Calculated properties

With PBEsol on HSE06 geometries, we obtain for S on C's site next to a vacancy of Si in 4H-SiC (P63mc) (4H polytype, charge 0, spin 1, on the hexagonal site of C and the hexagonal site of Si, about Cs symmetry, nucleus: Si with 4 C at 1.83 to 1.90 Å, 1.83 Å from the atom with the most spin, mean of 2 alike) (remark: the isotropic part lacks core polarization) an A_iso(²⁹Si) of 9.70 MHz and an anisotropic ²⁹Si hyperfine constant b (A∥ = a + 2b) of -0.01 MHz.